Computed values

[r²SCAN+rVV10 with HSE06 band edges] R-3c Ba3W2O9(11-20) on P42/mnm GeO2(100): valence band discontinuity ΔE_v (positive if higher in Ba3W2O9) = 3.12 eV, conduction band discontinuity ΔE_c (positive if higher in Ba3W2O9) = 4.30 eV